First-principles data

## Fe3GaGe2 in P6/mmm, wavelength: 413, thickness: 10
r2SCAN results
b*: 4
chroma C*: 4
integrated solar absorptance A_sol of an optically flat surface: 47 %
luminous transmittance in daylight (10 nm film): 21 %
spectral width of the hyperbolic region: 0.00 eV
413 nm reflectivity contrast between light polarizations: 8 points

## Sr4Rh3C5 (strontium rhodium carbide) in #12, wavelength: 555, thickness: 200
PBEsol results
b*: 0.0
chroma C*: 2
integrated solar absorptance A_sol of an optically flat surface: 59 %
luminous transmittance in daylight (200 nm film): 0.00 %
spectral width of the hyperbolic region: 0.32 eV
555 nm reflectivity contrast between light polarizations: 7 points

## BaIn2Ge2 in P-3m1, wavelength: 555, thickness: 200
PBEsol results
b*: -1
chroma C*: 4
integrated solar absorptance A_sol of an optically flat surface: 47 %
luminous transmittance in daylight (200 nm film): 0.00 %
spectral width of the hyperbolic region: 0.00 eV
555 nm reflectivity contrast between light polarizations: 10 points

## BaLa2O2 (barium lanthanum oxide) in #139, wavelength: 555, thickness: 200
PBEsol results
b*: 18
chroma C*: 19
integrated solar absorptance A_sol of an optically flat surface: 58 %
luminous transmittance in daylight (200 nm film): 0.00 %
spectral width of the hyperbolic region: 0.00 eV
555 nm reflectivity contrast between light polarizations: 0 points

## rhombohedral Ni3C, wavelength: 633, thickness: 10
PBEsol results
b*: 5
chroma C*: 5
integrated solar absorptance A_sol of an optically flat surface: 44 %
luminous transmittance in daylight (10 nm film): 30 %
spectral width of the hyperbolic region: 0.00 eV
633 nm reflectivity contrast between light polarizations: 9 points

## LiSb4Te7 in #164, wavelength: 750, thickness: 10
r²SCAN+rVV10 results
b*: -1
chroma C*: 1
integrated solar absorptance A_sol of an optically flat surface: 43 %
luminous transmittance in daylight (10 nm film): 10 %
spectral width of the hyperbolic region: 0.00 eV
750 nm reflectivity contrast between light polarizations: 1 points

## Ni7B3 (nickel boride) in #186, wavelength: 633, thickness: 10
r2SCAN results
b*: 7
chroma C*: 7
integrated solar absorptance A_sol of an optically flat surface: 39 %
luminous transmittance in daylight (10 nm film): 29 %
spectral width of the hyperbolic region: 0.00 eV
633 nm reflectivity contrast between light polarizations: 3 points

## Ti5Mo3 intermetallic in #12, wavelength: 555, thickness: 200
r2SCAN results
b*: 2
chroma C*: 2
integrated solar absorptance A_sol of an optically flat surface: 38 %
luminous transmittance in daylight (200 nm film): 0.00 %
spectral width of the hyperbolic region: 0.00 eV
555 nm reflectivity contrast between light polarizations: 2 points

## TiTa2Nb2 intermetallic in #12, wavelength: 633, thickness: 10
PBEsol results
b*: -1
chroma C*: 3
integrated solar absorptance A_sol of an optically flat surface: 31 %
luminous transmittance in daylight (10 nm film): 27 %
spectral width of the hyperbolic region: 0.00 eV
633 nm reflectivity contrast between light polarizations: 3 points

## Ca3Pd2Ga2 intermetallic in #57, wavelength: 633, thickness: 10
PBEsol results
b*: 10
chroma C*: 11
integrated solar absorptance A_sol of an optically flat surface: 34 %
luminous transmittance in daylight (10 nm film): 37 %
spectral width of the hyperbolic region: 0.00 eV
633 nm reflectivity contrast between light polarizations: 16 points

## Pt5HgP (platinum mercury phosphide) in #123, wavelength: 633, thickness: 10
PBEsol results
b*: 7
chroma C*: 7
integrated solar absorptance A_sol of an optically flat surface: 37 %
luminous transmittance in daylight (10 nm film): 18 %
spectral width of the hyperbolic region: 0.00 eV
633 nm reflectivity contrast between light polarizations: 7 points

## Ag2BiCuSe4 (silver bismuth copper selenide) in #82, wavelength: 633, thickness: 10
PBEsol results
b*: 1
chroma C*: 8
integrated solar absorptance A_sol of an optically flat surface: 65 %
luminous transmittance in daylight (10 nm film): 47 %
spectral width of the hyperbolic region: 0.00 eV
633 nm reflectivity contrast between light polarizations: 1 points